Computed values

formula & symmetry & case & functional & remark & result \\
\hline
solid Zn(C8H14NO)2 (C8H14NO has SMILES CCCN=C(C)C=C(C)[O-]) & - & crystallizing as discrete molecules in C2, with Z = 2 for the primitive cell & PBE0-D4//rev-vdW-DF2 & the same calculation in rev-vdW-DF2 missed its lab check on differences between like compounds & magnitude of the static lattice energy (vibrations neglected) 128.5 kJ mol⁻¹; sublimation enthalpy at 298 K from the static energy with a −2RT correction 123.6 kJ mol⁻¹; dispersion component (D4) of the static energy of sublimation 127.2 kJ mol⁻¹ \\
Mo((CH3)3CN)(N(CH3)2) adsorbed on Si-terminated hexagonal MoSi2(10-11) & - & - & rev-vdW-DF2 & this method missed its lab check & formation energy relative to Mo(s), CH$_{4}$(g), NH$_{3}$(g) and H$_{2}$(g) 3.52 eV \\
W(110) (clean surface) & - & Xe atom (bonded to W of the surface) of reacted XeF2 (split into Xe (on W) and 2 × F (on W)), 0.88 nm⁻² coverage & r2SCAN on r2SCAN+rVV10 geometries & other products may be lower & Xe Bader charge (ground state) 0.01 e; atoms-in-molecules (AIM) charge on Xe with the core vacancy present and its charge counted 0.80 e; Bader electron gain ΔN of the adsorbate in response to core ionization (overestimates the transferred charge) 0.26 \\
surface reaction CH$_{2}$CC* + O* ⟶ CHCC* + OH* on the Mo(321) slab & - & - & RPBE//rev-vdW-DF2 & not checked against measurements & reaction energy at infinite separation of the adsorbed species 0.15 eV \\
Cp adsorbates on Mo$_{5}$Si$_{3}$(110) with Si termination & - & slab area 1.01 × 10⁻¹⁴ cm² per cell & r2SCAN+rVV10//rev-vdW-DF2 & not checked against measurements & E$_{form}$ per adsorbate (mean, 1.0 nm⁻², reference states CH$_{4}$(g), H$_{2}$(g)) 5.90 eV; E$_{form}$ per adsorbate (mean, 2.0 nm⁻², reference states CH$_{4}$(g), H$_{2}$(g)) 5.94 eV; E$_{form}$ per adsorbate (mean, 3.0 nm⁻², reference states CH$_{4}$(g), H$_{2}$(g)) 6.01 eV; E$_{form}$ per adsorbate (mean, 4.0 nm⁻², reference states CH$_{4}$(g), H$_{2}$(g)) 6.15 eV; E$_{form}$ per adsorbate (mean, 5.0 nm⁻², reference states CH$_{4}$(g), H$_{2}$(g)) 6.43 eV \\
amorphous SiO2 with 4.1 OH per nm² & - & reaction O-[C4H12NSi]* + MoF6 → O-MoF5* + [C4H12NSi]F at a full inhibitor layer of bis(dimethylamino)dimethylsilane (bound by SiMe2(NMe2)2 + H* → SiC4H12N* + C2H7N; 2.1 per nm²), less one molecule per cell,, 1.45 nm² cell & optB88-vdW//r2SCAN+rVV10 & not checked against measurements; its electronic state is in doubt; one patch of a glass that a learned potential made; the reference layer relaxed to a lower form; the slab has a lower form & transition-state energy relative to the separated reactants 1.46 eV; ΔE‡ (from the adsorbed state) 2.08 eV \\
free-standing (100) slab of monoclinic (P21/c) HfO$_{2}$ with 5 cation layers & - & unpassivated & one-shot HSE06 on r2SCAN+rVV10 orbitals and geometries & not checked against measurements; the k-mesh can miss a band edge & electron affinity (EA) from the bulk conduction band minimum, higher-vacuum-level face 2.92 eV; E$_{vac}$ − E$_{CBM}$(bulk) at the face with the lower vacuum level 2.67 eV \\
NO* + * → N* + O* on Si-terminated tetragonal WSi$_{2}$(112), with * a surface site & - & - & harmonic transition-state theory on rev-vdW-DF2 & this method missed its lab check on barriers; the surface itself rearranges & log10(k$_{f}$/s⁻¹) at 200 °C 11.3; log10(k$_{f}$/s⁻¹) at 300 °C 11.7; log10(k$_{f}$/s⁻¹) at 400 °C 11.9; log10 of the site-normalized backward rate constant in s⁻¹ at unit coverages, 300 °C -11.4 \\
thermal ALD of Ru on Ru(0001) using Ru(CH$_{2}$CHCHCH$_{2}$)(CO)$_{3}$ and HCOOH & - & doses: 10 Pa for 2 s then 100 Pa for 10 s, with 5 s purges & a mean-field microkinetic model on r2SCAN+rVV10//rev-vdW-DF2 (worse than guessing on published processes) & this model missed its lab check; the precursor already loosens a ligand as it lands; the model has no sink for the precursor's carbon, so any that stays limits growth; no growth of Ru, with solid C favoured; that may be false, as this functional puts deposition too far uphill; not yet steady & net growth per cycle (GPC) of Ru at 100 °C 0.00 atoms/nm² \\
gaseous NiOCl⁺ & - & singlet, rearranged, cation of: chlorooxonickel & ωB97X-D3(BJ) & lacks the spin-orbit correction & vibrational zero-point energy 0.080 eV \\
a single Ru adatom on Cu(111) with Ta in a quarter of its top layer & - & - & r2SCAN+rVV10 & the adatom is metastable, as it's lower once it enters or rearranges the surface; the added element's arrangement is assumed & nearest-neighbour distance to Ta at the preferred adsorption site 2.19 Å; adatom z coordinate at its ground-state site, with the clean surface's topmost atom at z = 0 1.68 Å; Bader charge at the preferred adsorption site -0.34 e; size of the adatom's Hirshfeld spin moment at its lowest-energy binding site 0.00 Bohr magnetons \\
IGZO & P2/m, No. 10 & Sn on the In site, cation-ordered phase, lowest-total-energy configuration at each defect charge & DFT-HSE06 & not checked against measurements & relaxation volume at charge +1, Fermi level at the top of the valence band 0.5 Å3; Ω$_{rel}$ for q = +1 with E$_{F}$ at the conduction-band minimum 4.2 Å3; formation energy shift per percent of tensile biaxial (001) strain, q = +1, at E$_{F}$ = E$_{V}$ 115 meV/%; strain coefficient of the formation energy for uniaxial stress along [100], tension positive, charge state q = +1, E$_{F}$ = VBM 28 meV/% \\
RuO$_{4}$ adsorbate on a hydroxylated monoclinic ZrO$_{2}$($\bar{1}$11) surface with a bridging OH coverage of 4.5 per nm² & - & adsorbed without dissociation, 0.75/nm² & HSE06-D3//r2SCAN+rVV10 & not checked against measurements; a bond of the surface opens & adsorption energy (negative if bound) -1.30 eV \\
the aqueous cleavage of the Si-O bond of Si(OH)3-OH by HF with H3PO4 & - & 3 further explicit waters, etchant at 1 mol/L, its parts already together, associative path & LC-ωPBE-D3(BJ)/SMD//B3LYP-D4 & this method missed its lab check; the change with temperature is unreliable & lg(k/s⁻¹) per bond from Eyring theory at 80 °C and c(preassociated etchant) = 1 mol/L 2.3; lg(k/s⁻¹) per bond from Eyring theory at 160 °C and c(preassociated etchant) = 1 mol/L 2.3 \\
SnCuZr & Pnma, No. 62 & r2SCAN-optimized geometry with lattice parameters b < a < c & r2SCAN + Boltzmann transport with a constant mean free path & this method missed its lab check; so anisotropic that a polycrystal's value can lie far from the mean & ordinary low-field Hall coefficient R$_{H}$ for B ∥ a at 295 K (negative for electrons) 15.1 ×10⁻¹⁰ m³/C; low-field Hall coefficient R$_{0}$ for H ∥ b at T = 295 K 4.12 ×10⁻¹⁰ m³/C; weak-field ordinary Hall constant at 295 K for a c-axis field (positive if hole-like) -2.56 ×10⁻¹⁰ m³/C; direction-averaged ordinary low-field Hall coefficient R$_{H}$ at 295 K (negative for electrons) 5.57 ×10⁻¹⁰ m³/C \\
Mn substituting for Al at the (211) twin boundary in θ-CuAl2 & - & boundary loaded with 1.36 solute atoms per nm² & r2SCAN + Landauer transport & this method missed its lab check on pure metals' clean boundaries; may include another fault beside the boundary; what a magnetic solute adds depends strongly on the functional; may not be converged & change in specific resistance relative to the clean grain boundary 0.11 fΩ m²; AR 1.02 fΩ m²; average electron reflection coefficient 49.3 %; Landauer G/A 0.4818 ×10¹⁵ S/m² \\